gallium mononitride, complex of a substitutional Sc impurity at the Ga site and a native N interstitial, lowest formation energy configuration for each q | r2SCAN meta-GGA (remark: not checked against measurements) | defect relaxation volume in charge state +1 at E_F = E_VBM: 17.5 Å3 | trace of the relaxation volume tensor for q = +1, E_F at the CBM: 23.2 Å3 | strain derivative of the defect formation energy, dE_f/dε, for biaxial tension in the (001) plane, q = +1, E_F at the VBM: -482 meV/% | dE_f/dε for uniaxial stress ∥ [100] (ε > 0 in tension, q = +1, E_F = E_VBM, min. over orientations): -193 meV/% | max. dE_f/dε over orientations (uniaxial stress ∥ [100], tensile ε > 0, q = +1, E_F = E_VBM): -102 meV/%
Y₃Al₅O₁₂ garnet, substitutional As impurity at the Y site, optimal growth conditions for doping, As at 0 eV and Y at -6.7 eV on a chemical-potential scale where the pure elements are 0 | r²SCAN with HSE06 band edges (remark: not checked against measurements) | energy of formation for net charge -1 with the electron chemical potential at the VBM: 7.07 eV | energy of formation for net charge -2 with the electron chemical potential at the VBM: 11.84 eV
zinc-blende SiGe in F-43m, vacancy of Si next to interstitial H, an ordered alloy, net spin 1 μB at charge 0 and 2 μB at charge -1 | DD-r²SCAN (remark: the spin is unsure; such barriers missed their lab check, and real ones can be far lower) | nonradiative electron capture barrier in the Marcus approximation, charge state 0 before capture: 0.65 eV | E_b (Marcus), hole capture, q = -1: 0.16 eV
amorphous In-Ga oxide (In:Ga = 3:1), O atom (bonded to 2 In and 2 Ga; 2.56 Å from the defect) at an O vacancy holding one H (charge -1; as H on metal; the missing O was bonded to 3 In and 1 Ga; nearest metals In at 1.9 Å, In at 2.0 Å, Ga at 2.1 Å, In at 2.7 Å and Ga at 3.7 Å) | HSE06 on r²SCAN geometries (remark: such values missed their lab check; a learned potential made the glass; it may ionize in a larger cell; metals trap two of the electrons, and in HSE06 such forms are almost never as stable as charge +1) | nuclear quadrupole coupling constant C_Q of ¹⁷O: 2.03 MHz
amorphous phase of In-Ga-Zn-O with 1:1:4 cation stoichiometry, O atom (bonded to 1 In, 1 Ga and 2 Zn; 3.83 Å from the defect) at an O vacancy (charge 0; the missing O was bonded to 2 Ga and 2 Zn; nearest metals Ga at 1.5 Å, Ga at 1.6 Å, Zn at 2.5 Å, Zn at 2.8 Å and Zn at 3.3 Å) | HSE06 on r²SCAN geometries (remark: such values missed their lab check; a learned potential made the glass; includes a lasting rearrangement of the glass) | nuclear quadrupole coupling constant C_Q of ¹⁷O: -3.52 MHz
CO_ad on the RhAl(110) facet terminated by both Al and Rh in the presence of 11.9 preadsorbed aluminum atoms per nm², in-plane cell area 1.01 nm² | rev-vdW-DF2 (remark: this method missed its lab check on clean surfaces; the surface itself rearranges) | chemisorption or physisorption energy (negative if bound): -0.89 eV | adsorption energy relative to that on the clean surface (positive = destabilized): 0.99 eV
perovskite SrZrO₃ with 1 La and 1 Na both substituting for Sr per 8 formula units, most favorable arrangement found, cell and ions relaxed, space group Pm, pseudo-cubic axes with a ≤ b ≤ c, monodomain fixed-strain response at 0 K | DFT-LDA (remark: not checked against measurements; the cell is polar, so this may be a frozen ferroelectric's response) | relative permittivity ε_r in the b direction from the D–E chord between ±1 MV/cm: 33.0 | electric-field-induced polarisation at 1 MV/cm along the stiffer of +b and −b: 2.82 μC/cm2 | charged energy density for a b-axis field of 1 MV/cm with the dielectrically stiffer polarity: 1.40 J/cm³ | electric-field-induced polarisation under 1 MV/cm in the more polarisable sense of the b axis: 2.86 μC/cm2 | stored energy density ∫E dP from 0 to 1 MV/cm along b, on the softer side of the P–E curve: 1.42 J/cm³
amorphous In-Ga-Zn oxide (In:Ga:Zn = 2:1:3), O atom (neighbours Zn at 1.89 Å (which has 3 O), Zn at 1.93 Å (4 O), Zn at 2.06 Å (5 O), Zn at 2.14 Å (5 O); 2.22 Å from the defect) at an O vacancy with one H 3.5 Å away (charge 0; as H on metal; the missing O was bonded to 1 Ga and 3 Zn; the metals nearest to the vacant site are Zn at 1.6 Å, Zn at 2.0 Å, Zn at 2.0 Å, Zn at 2.2 Å and Zn at 3.2 Å) | r2SCAN meta-GGA (remark: a learned potential made the glass; this form is never the stable one in HSE06) | s-orbital spin population in the atom's PAW sphere: 0.003 electrons | on-site p spin magnetisation within the PAW radius: 0.047 electrons